Computed values

bare TiN(100), reaction MoO2Cl2 → MoO2Cl* + Cl* at a full inhibitor layer of hexamethyldisilazane (bound by SiMe3(NHSiMe3) → Si2C6H18N* + ½ H2; 1.7 per nm²), less one molecule per cell,, 1.78 nm² cell, gas at 10 Pa | transition-state theory on optB88-vdW//r2SCAN+rVV10 (remark: not checked against measurements; its electronic state is in doubt; with estimated vibrations) | Arrhenius activation energy of the reaction from the adsorbed state (400 °C) 0.81 eV | log10 of the rate constant of the reaction from the adsorbed state in s⁻¹ (400 °C) 7.2 | log10 of the reverse rate constant in s⁻¹ (400 °C) 9.7 | log10 of the forward rate per site in s⁻¹, ignoring the reverse reaction (400 °C) 4.2